Calculated properties

compound; space group; method; E_form [eV atom⁻¹]
GeWO4; P213; DFT (r2SCAN); -1.89